Simulation summary

* C5 Si3 Ta1 Ti1 [P3m1], point defect W(Ta), 1-in-4 replacement: GGA-PBEsol electronic density of states near the Fermi level (within about 0.4 eV) 0.190 states/eV per atom
* orthorhombic SrCuO2(100) surface, 5.4 Å thick layer: GGA-PBEsol work function φ 2.9 eV